| Compound | Case | Theory | Remark | ¹⁷O quadrupole coupling constant (C_Q) [MHz] |
|---|---|---|---|---|
| non-crystalline InGaZnO4 | O atom (bonded to 1 In, 1 Ga and 2 Zn; 3.21 Å from the defect) at interstitial H (charge +1; as a hydroxyl; nearest metals Ga at 2.4 Å, Zn at 2.5 Å, Zn at 2.7 Å, Zn at 2.8 Å and Ga at 3.0 Å) | LAK on r2SCAN geometries | such values missed their lab check; a learned potential made the glass | -3.03 |